DFT results

When electrons in Ca2V2O7 [C2/m] is calculated with r2SCAN with spin–orbit coupling, the Seebeck coefficient S at T = 300 K and doping concentration 1e+18 cm⁻³ is -709 μV/K, the Seebeck coefficient S at T = 300 K and doping concentration 1e+19 cm⁻³ is -510 μV/K, the Seebeck coefficient S at T = 300 K and doping concentration 1e+20 cm⁻³ is -315 μV/K and the Seebeck coefficient S at T = 300 K and doping concentration 1e+21 cm⁻³ is -143 μV/K.
When conduction-band electrons in C₆H₆CdN₄O₄ [P1̄] is calculated with r2SCAN with spin–orbit coupling (remark: The electrons are so heavy that they may hop rather than move in bands, which the calculation assumes), the Seebeck coefficient S at T = 300 K and doping concentration 1e+18 cm⁻³ is -692 μV/K, the Seebeck coefficient S at T = 300 K and doping concentration 1e+19 cm⁻³ is -494 μV/K, the Seebeck coefficient S at T = 300 K and doping concentration 1e+20 cm⁻³ is -296 μV/K and the Seebeck coefficient S at T = 300 K and doping concentration 1e+21 cm⁻³ is -94 μV/K.
We ran HSE06 with spin–orbit coupling on conduction-band electrons in Al₂SrGe₂ [P3̄m1] and found that its Seebeck coefficient S at T = 300 K and doping concentration 1e+18 cm⁻³ is -77 μV/K, its Seebeck coefficient S at T = 300 K and doping concentration 1e+19 cm⁻³ is -87 μV/K, its Seebeck coefficient S at T = 300 K and doping concentration 1e+20 cm⁻³ is -94 μV/K and its Seebeck coefficient S at T = 300 K and doping concentration 1e+21 cm⁻³ is -30 μV/K.
We ran r2SCAN with spin–orbit coupling on conduction-band electrons in Sc₂Sr₂O₅ [C2/m] and found that its Seebeck coefficient S at T = 300 K and doping concentration 1e+18 cm⁻³ is -545 μV/K, its Seebeck coefficient S at T = 300 K and doping concentration 1e+19 cm⁻³ is -348 μV/K, its Seebeck coefficient S at T = 300 K and doping concentration 1e+20 cm⁻³ is -163 μV/K and its Seebeck coefficient S at T = 300 K and doping concentration 1e+21 cm⁻³ is -54 μV/K.
When holes in the valence band of ZnNa₂Ge₂S₆ [Cc] is calculated with r2SCAN with spin–orbit coupling, the Seebeck coefficient S at T = 300 K and doping concentration 1e+18 cm⁻³ is 560 μV/K, the Seebeck coefficient S at T = 300 K and doping concentration 1e+19 cm⁻³ is 364 μV/K, the Seebeck coefficient S at T = 300 K and doping concentration 1e+20 cm⁻³ is 183 μV/K and the Seebeck coefficient S at T = 300 K and doping concentration 1e+21 cm⁻³ is 72 μV/K.
When holes in the valence band of strontium orthoplumbate (Sr₂PbO₄) [Pbam] is calculated with r2SCAN with spin–orbit coupling, the Seebeck coefficient S at T = 300 K and doping concentration 1e+18 cm⁻³ is 692 μV/K, the Seebeck coefficient S at T = 300 K and doping concentration 1e+19 cm⁻³ is 494 μV/K, the Seebeck coefficient S at T = 300 K and doping concentration 1e+20 cm⁻³ is 300 μV/K and the Seebeck coefficient S at T = 300 K and doping concentration 1e+21 cm⁻³ is 133 μV/K.
When electrons in Al2SiO5 [Pnnm] is calculated with r2SCAN with spin–orbit coupling, the Seebeck coefficient S at T = 300 K and doping concentration 1e+18 cm⁻³ is -395 μV/K, the Seebeck coefficient S at T = 300 K and doping concentration 1e+19 cm⁻³ is -205 μV/K and the Seebeck coefficient S at T = 300 K and doping concentration 1e+20 cm⁻³ is -64 μV/K.
When conduction-band electrons in TaLi₅O₅ [C2/m] is calculated with r2SCAN with spin–orbit coupling, the Seebeck coefficient S at T = 300 K and doping concentration 1e+18 cm⁻³ is -658 μV/K, the Seebeck coefficient S at T = 300 K and doping concentration 1e+19 cm⁻³ is -460 μV/K, the Seebeck coefficient S at T = 300 K and doping concentration 1e+20 cm⁻³ is -266 μV/K and the Seebeck coefficient S at T = 300 K and doping concentration 1e+21 cm⁻³ is -90 μV/K.
We ran HSE06 with spin–orbit coupling on conduction-band electrons in BiInNi₂Zr₂ [I4̄2d] and found that its Seebeck coefficient S at T = 300 K and doping concentration 1e+18 cm⁻³ is -524 μV/K, its Seebeck coefficient S at T = 300 K and doping concentration 1e+19 cm⁻³ is -328 μV/K, its Seebeck coefficient S at T = 300 K and doping concentration 1e+20 cm⁻³ is -150 μV/K and its Seebeck coefficient S at T = 300 K and doping concentration 1e+21 cm⁻³ is -35 μV/K.
When electrons in Sb2S3 [C2/m] is calculated with HSE06 with spin–orbit coupling, the Seebeck coefficient S at T = 300 K and doping concentration 1e+18 cm⁻³ is -482 μV/K, the Seebeck coefficient S at T = 300 K and doping concentration 1e+19 cm⁻³ is -289 μV/K, the Seebeck coefficient S at T = 300 K and doping concentration 1e+20 cm⁻³ is -124 μV/K and the Seebeck coefficient S at T = 300 K and doping concentration 1e+21 cm⁻³ is -17 μV/K.
We ran r2SCAN with spin–orbit coupling on holes in the valence band of AlCd₂AgS₄ [I4̄2m] and found that its Seebeck coefficient S at T = 300 K and doping concentration 1e+18 cm⁻³ is 732 μV/K, its Seebeck coefficient S at T = 300 K and doping concentration 1e+19 cm⁻³ is 534 μV/K, its Seebeck coefficient S at T = 300 K and doping concentration 1e+20 cm⁻³ is 339 μV/K and its Seebeck coefficient S at T = 300 K and doping concentration 1e+21 cm⁻³ is 159 μV/K.
When conduction-band electrons in barium metatantalate (BaTa₂O₆) [P3̄1m] is calculated with HSE06 with spin–orbit coupling (remark: The electrons are so heavy that they may hop rather than move in bands, which the calculation assumes), the Seebeck coefficient S at T = 300 K and doping concentration 1e+18 cm⁻³ is -805 μV/K, the Seebeck coefficient S at T = 300 K and doping concentration 1e+19 cm⁻³ is -607 μV/K, the Seebeck coefficient S at T = 300 K and doping concentration 1e+20 cm⁻³ is -410 μV/K and the Seebeck coefficient S at T = 300 K and doping concentration 1e+21 cm⁻³ is -218 μV/K.
When conduction-band electrons in BiCuSr [P6₃/mmc] is calculated with r2SCAN with spin–orbit coupling (remark: The undoped crystal's own electrons and holes change the coefficient by 10 μV/K or more up to 10²⁰ per cm³ at 300 K, up to 10²¹ at 600 K and up to 10²¹ at 900 K, and the second set's often at heavier doping and lower temperature too. Those values hang on the overlap, and on giving electrons and holes the same relaxation time. r2SCAN can close a real gap), the Seebeck coefficient S at T = 300 K and doping concentration 1e+18 cm⁻³ is -30 μV/K, the Seebeck coefficient S at T = 300 K and doping concentration 1e+19 cm⁻³ is -41 μV/K, the Seebeck coefficient S at T = 300 K and doping concentration 1e+20 cm⁻³ is -92 μV/K and the Seebeck coefficient S at T = 300 K and doping concentration 1e+21 cm⁻³ is -80 μV/K.
We ran HSE06 with spin–orbit coupling on conduction-band electrons in CaSr₂As₂ [Ibam] and found that its Seebeck coefficient S at T = 300 K and doping concentration 1e+18 cm⁻³ is -290 μV/K, its Seebeck coefficient S at T = 300 K and doping concentration 1e+19 cm⁻³ is -119 μV/K, its Seebeck coefficient S at T = 300 K and doping concentration 1e+20 cm⁻³ is -62 μV/K and its Seebeck coefficient S at T = 300 K and doping concentration 1e+21 cm⁻³ is -40 μV/K.
When conduction-band electrons in TaBa₂N₃ [C2/c] is calculated with HSE06 with spin–orbit coupling, the Seebeck coefficient S at T = 300 K and doping concentration 1e+18 cm⁻³ is -516 μV/K, the Seebeck coefficient S at T = 300 K and doping concentration 1e+19 cm⁻³ is -319 μV/K, the Seebeck coefficient S at T = 300 K and doping concentration 1e+20 cm⁻³ is -138 μV/K and the Seebeck coefficient S at T = 300 K and doping concentration 1e+21 cm⁻³ is -40 μV/K.
We ran HSE06 with spin–orbit coupling on holes in the valence band of VAg₃SeS₃ [R3m] and found that its Seebeck coefficient S at T = 300 K and doping concentration 1e+18 cm⁻³ is 545 μV/K, its Seebeck coefficient S at T = 300 K and doping concentration 1e+19 cm⁻³ is 351 μV/K, its Seebeck coefficient S at T = 300 K and doping concentration 1e+20 cm⁻³ is 181 μV/K and its Seebeck coefficient S at T = 300 K and doping concentration 1e+21 cm⁻³ is 68 μV/K.
When conduction-band electrons in ordered inverse spinel magnesium orthostannate [P4₁22] is calculated with HSE06 with spin–orbit coupling, the Seebeck coefficient S at T = 300 K and doping concentration 1e+18 cm⁻³ is -357 μV/K, the Seebeck coefficient S at T = 300 K and doping concentration 1e+19 cm⁻³ is -171 μV/K and the Seebeck coefficient S at T = 300 K and doping concentration 1e+20 cm⁻³ is -49 μV/K.
We ran r2SCAN with spin–orbit coupling on electrons in CdH10C8O12 [P-1] and found that its Seebeck coefficient S at T = 300 K and doping concentration 1e+18 cm⁻³ is -698 μV/K, its Seebeck coefficient S at T = 300 K and doping concentration 1e+19 cm⁻³ is -500 μV/K, its Seebeck coefficient S at T = 300 K and doping concentration 1e+20 cm⁻³ is -300 μV/K and its Seebeck coefficient S at T = 300 K and doping concentration 1e+21 cm⁻³ is -91 μV/K.
We ran HSE on holes in TlDySe2 [R-3m] and found that its Seebeck coefficient S at T = 300 K and doping concentration 1e+18 cm⁻³ is 330 μV/K, its Seebeck coefficient S at T = 300 K and doping concentration 1e+19 cm⁻³ is 149 μV/K and its Seebeck coefficient S at T = 300 K and doping concentration 1e+20 cm⁻³ is 42 μV/K.
When conduction-band electrons in Cd₂SO₆H₂ [C2/c] is calculated with HSE06 with spin–orbit coupling, the Seebeck coefficient S at T = 300 K and doping concentration 1e+18 cm⁻³ is -385 μV/K, the Seebeck coefficient S at T = 300 K and doping concentration 1e+19 cm⁻³ is -196 μV/K and the Seebeck coefficient S at T = 300 K and doping concentration 1e+20 cm⁻³ is -60 μV/K.
We ran r2SCAN with spin–orbit coupling on holes in the valence band of aluminium tetraoxycarbide (Al₄CO₄) [Cmc2₁] (remark: The holes are so heavy that they may hop rather than move in bands, which the calculation assumes) and found that its Seebeck coefficient S at T = 300 K and doping concentration 1e+18 cm⁻³ is 816 μV/K, its Seebeck coefficient S at T = 300 K and doping concentration 1e+19 cm⁻³ is 618 μV/K, its Seebeck coefficient S at T = 300 K and doping concentration 1e+20 cm⁻³ is 419 μV/K and its Seebeck coefficient S at T = 300 K and doping concentration 1e+21 cm⁻³ is 220 μV/K.
We ran HSE06 with spin–orbit coupling on conduction-band electrons in C₄H₁₀CuIN₂ [C2/m] and found that its Seebeck coefficient S at T = 300 K and doping concentration 1e+18 cm⁻³ is -449 μV/K, its Seebeck coefficient S at T = 300 K and doping concentration 1e+19 cm⁻³ is -255 μV/K, its Seebeck coefficient S at T = 300 K and doping concentration 1e+20 cm⁻³ is -94 μV/K and its Seebeck coefficient S at T = 300 K and doping concentration 1e+21 cm⁻³ is -28 μV/K.
When holes in the valence band of Zn₂GeTe₄ [I4̄2m] is calculated with r2SCAN with spin–orbit coupling (remark: The undoped crystal's own electrons and holes change the coefficient by 10 μV/K or more up to 10¹⁸ per cm³ at 600 K and up to 10¹⁹ at 900 K, and the second set's often at heavier doping and lower temperature too. Those values hang on the gap, and on giving electrons and holes the same relaxation time. r2SCAN usually makes a gap too narrow. HSE06 gives these bands a gap of 0.88 eV), the Seebeck coefficient S at T = 300 K and doping concentration 1e+18 cm⁻³ is 482 μV/K, the Seebeck coefficient S at T = 300 K and doping concentration 1e+19 cm⁻³ is 288 μV/K, the Seebeck coefficient S at T = 300 K and doping concentration 1e+20 cm⁻³ is 119 μV/K and the Seebeck coefficient S at T = 300 K and doping concentration 1e+21 cm⁻³ is 34 μV/K.
When holes in the valence band of SnHgAg₂Te₂Se₂ [Fmm2] is calculated with r2SCAN with spin–orbit coupling (remark: The undoped crystal's own electrons and holes change the coefficient by 10 μV/K or more up to 10¹⁹ per cm³ at 300 K, up to 10²⁰ at 600 K and up to 10²⁰ at 900 K, and the second set's often at heavier doping and lower temperature too. Those values, of which some even have their sign reversed, hang on the overlap, and on giving electrons and holes the same relaxation time. r2SCAN can close a real gap. HSE06 gives these bands a gap of 0.12 eV), the Seebeck coefficient S at T = 300 K and doping concentration 1e+18 cm⁻³ is -12 μV/K, the Seebeck coefficient S at T = 300 K and doping concentration 1e+19 cm⁻³ is 97 μV/K, the Seebeck coefficient S at T = 300 K and doping concentration 1e+20 cm⁻³ is 103 μV/K and the Seebeck coefficient S at T = 300 K and doping concentration 1e+21 cm⁻³ is 55 μV/K.